Computed values

Compound & Space group & System & Functional & Remark & E_form [eV atom⁻¹] \\
\hline
Fr2Na3LiP2 & Pm & - & PET-MAD-S 1.6 (machine-learned potential) & - & -0.41 \\
CoAg3Cu4 intermetallic & R3m, rhombohedral & - & SevenNet-l3i5 (machine-learned potential) & - & 0.15 \\
Ag5Au3 intermetallic & Pmm2, orthorhombic & - & mBEEF & doubtful: it includes the strain energy of another functional's geometry & -0.04 \\
Mg2TiAu3 intermetallic & P4/mmm, tetragonal & - & mBEEF & doubtful: it includes the strain energy of another functional's geometry & -0.68 \\
Mg5Zr2Ta2 & Immm & - & PET-OMAD-S (machine-learned potential) & - & 0.14 \\
ordered Tl2S0.5Se0.5 & C2/m, monoclinic & - & r2SCAN & - & -0.43 \\
CuIn5 intermetallic & I4/mcm, tetragonal & - & WC & doubtful: it includes the strain energy of another functional's geometry & 0.05 \\
TaNbC & P3m1 & - & HSE06 & - & -0.73 \\
GaAl2As2Sb & Imm2, orthorhombic & - & r2SCAN+D3(BJ)-ATM & - & -0.43 \\
Ti6PtTe2 & P-62m & - & r2SCAN+SOC & doubtful: it includes the strain energy of another functional's geometry & -0.62 \\
Sb2SSe2 & R-3m, rhombohedral & 2D sheet, 1 layer & rev-vdW-DF2 & - & -0.25 \\
titanium tantalum niobium carbide (TiTa2NbC4) & I-4m2, tetragonal & - & rev-vdW-DF2 & doubtful: it includes the strain energy of another functional's geometry & -0.82 \\